Crystal; Symmetry; Case; Theory; Minimum interatomic distance r_min for Sb-Sb pairs [Å]; Smallest separation between any antimony atom and its nearest silicon neighbour [Å]; Smallest separation between any antimony atom and its nearest nickel neighbour [Å]; Minimum interatomic distance r_min for Si-Si pairs [Å]; Smallest separation between any silicon atom and its nearest nickel neighbour [Å]; Minimum interatomic distance r_min for Ni-Ni pairs [Å]
nickel monosilicide; No. 62; randomly placed Sb atoms on Si sites, c = 3.1/100 per lattice site, or 6% relative to Si sites only; PBEsol; 2.97; 2.70; 2.37; 2.60; 2.22; 2.48